Computed values

crystal, space group, system, method, remark, electron affinity χ [eV]
MgCd3O4, "P-43m, cubic", "(110) face, outermost layer O, subsurface 2 Cd, from the bulk band edges", DFT (r2SCAN), -, 5.18
Ga4Sb3As, "I-42m, tetragonal", "(101) face, outermost layer half a layer of Sb, subsurface Ga, from the bulk band edges", r2SCAN+rVV10, -, 4.18
manganese disulfate, "C2/m, monoclinic", "(010) face, outermost layer 2 O, subsurface MnS2O4, from the bulk band edges", hybrid DFT (HSE06), -, 6.58
Zr2FePdBi2, "I-42d, tetragonal", "(101) face, outermost layer half a layer of ZrBi, subsurface Pd, from the bulk band edges", DFT (r2SCAN), -, 3.11
Sr3CuPtO6, C2/c, "(001) surface, ending in O over SrCu, from the bulk band edges", DFT (r2SCAN), -, 2.72
SrPdTeO6, "P312, trigonal", "(0001) face, outermost layer half a layer of Sr, subsurface 3 O, from the bulk band edges", hybrid DFT (HSE06), -, 1.66
cupric hydrogen phosphate, "R-3, rhombohedral", "(10-11) face, outermost layer Cu, subsurface HO4, from the bulk band edges", hybrid DFT (HSE06), -, 4.58
Ag3Ga2AlSe6, I-4, "(110) surface, ending in 3 Se over Ag3GaAl2, from the bulk band edges", DFT (r2SCAN), -, 4.65
YCuHfS4, "Imma, orthorhombic", "(011) face, outermost layer half a layer of Y, subsurface Cu, from the bulk band edges", DFT (r2SCAN), -, 3.34
hafnium zirconate, "I41md, tetragonal", "(211) face, outermost layer O, subsurface Hf, O, O and Zr, from the bulk band edges", hybrid DFT (HSE06), -, 2.17
BaZn3(BO3)2F2, P-3, "(0001) surface, ending in half a plane of Ba over F, from the bulk band edges", DFT (r2SCAN), -, 0.76
orthorhombic Y2W3O12, Pbcn, "(010) surface, ending in 2 O over 2 O, W and 2 W, from the bulk band edges", hybrid DFT (HSE06), -, 4.65
SrCu2F8, "I422, tetragonal", "(001) face, outermost layer half a layer of Cu, subsurface 4 F, from the bulk band edges", hybrid DFT (HSE06), -, 7.20
NaTb(SO4)2·H2O, "P3121, trigonal", "(10-10) face, outermost layer half a layer of H, subsurface half a layer of H, O (out of OH) and O, from the bulk band edges", hybrid DFT (HSE06), 4f levels left out, 0.27
Ba4HfAs4, "P42/nmc, tetragonal", "(210) face, outermost layer Ba (out of BaAs), subsurface As (out of BaAs), Ba (out of BaAs), As (out of BaAs), Ba (out of BaAs), Hf, As (out of BaAs) and BaAs, from the bulk band edges", r2SCAN+rVV10, -, 1.98
Ba2Sb2O2Se3, "C2/m, monoclinic", "(31-1) face, outermost layer O, subsurface Se, from the bulk band edges", r2SCAN+rVV10, -, 2.81
CsCuUSe3, "Cmcm, orthorhombic", "(001) face, outermost layer half a layer of CsCuSe, subsurface Se, from the bulk band edges", r2SCAN+rVV10, -, 3.70
KTi2H2F11, "P-1, triclinic", "(110) face, outermost layer F (out of 3 F), subsurface H, F, 2 F (out of 3 F) and K, from the bulk band edges", DFT (r2SCAN), -, 4.83
cobaltous fluoride, "P42/mnm, tetragonal", "(100) face, outermost layer F, subsurface Co, from the bulk band edges", r2SCAN+U, -, 3.86
SrNiC2, Amm2, "(102) surface, ending in Ni over Sr, from the bulk band edges", hybrid DFT (HSE06), -, 2.90
CuSi2P3, "Cc, monoclinic", "(110) face, outermost layer P, subsurface Si and P, from the bulk band edges", hybrid DFT (HSE06), -, 4.72
CaMgB14, "Imma, orthorhombic", "(110) face, outermost layer half a layer of Mg, subsurface 2 B, from the bulk band edges", hybrid DFT (HSE06), -, 3.58
mawsonite (Cu6Fe2SnS8), -, "(110) face, outermost layer half a layer of Cu, subsurface 2 S, from the bulk band edges", DFT (r2SCAN), -, 5.12
CdGeO3 ilmenite, R-3, "(0001) surface, ending in Cd over 3 O, from the bulk band edges", hybrid DFT (HSE06), -, 3.09